{"formula": "orthorhombic Pd₂HfSn", "sg": "Pmmn", "xc": "r²SCAN", "second-order elastic constant C44 [GPa]": 31.1, "second-order elastic constant C55 [GPa]": 13.6, "second-order elastic constant C66 [GPa]": 60.0}
{"formula": "Nb3NiAl3Si2", "sg": "P-62m", "xc": "r²SCAN", "intensity reflection coefficient at 450 nm [%]": 51, "intensity reflection coefficient at 550 nm [%]": 42, "intensity reflection coefficient at 633 nm [%]": 62, "intensity reflection coefficient at 650 nm [%]": 64}